Calculated properties

Compound & Space group & Functional & Volume [Å³ per atom] \\
\hline
triclinic MnV(PO$_4$)$_2$F$_2$ & P$\bar{1}$ & r2SCAN+U & 11.9 \\
tetragonal YAu$_2$Ge$_2$ & I4/mmm & r2SCAN & 19.8 \\
orthorhombic TaVBe & Imma & r2SCAN & 13.3 \\
monoclinic Pd$_4$Pt$_3$Cu$_4$ & C2/m & r2SCAN & 13.9 \\